Simulation summary

Formula  Symmetry  System  Method  Thermopower at room temperature for a doping level of 1e+18 cm⁻³ [μV/K]  Thermopower at room temperature for a doping level of 1e+19 cm⁻³ [μV/K]  Thermopower at room temperature for a doping level of 1e+20 cm⁻³ [μV/K]  Thermopower at room temperature for a doping level of 1e+21 cm⁻³ [μV/K]
triclinic C12H10Cl2HgN2O4  #2  p-type transport  HSE06 + SOC  644  446  244  30
monoclinic Ba2Mg2As2O  #12  p-type transport  HSE06 + SOC  598  401  214  56